orthorhombic Mg2BaO3 (Immm); r²SCAN+rVV10; net spin moment: 0.00 Bohr magnetons per atom
orthorhombic TlNa3Rb (Cmmm); r²SCAN+rVV10; shear modulus: 3 GPa; Young's modulus: 9 GPa
Nb3Ge2 (P4/mbm); PBEsol; cell volume per atom: 16.4 Å3/atom
tetragonal CdPt5Si(001) surface (P4/mmm); r2SCAN; γ_surf: 1.60 J m-2